Simulation summary

Within HSE06, Ge on Zn's site in MgZnSe2 (space group P-4m2) (an ordered alloy) is found to have a nearest-neighbor Ge-Se distance (charge state +1) of 2.52 Å and a displacement of Ge from the lattice site in charge state +1 of 0.00 Å.